Within r2SCAN, ZnBa3N2O (P4/mmm) is found to have a theoretical band gap of 0.7 eV. Within SCAN, ZnMg2As2 (P3m1) (-2.25% equibiaxial strain in (0001), other strain components zero) is found to have a theoretical band gap of 0.9 eV.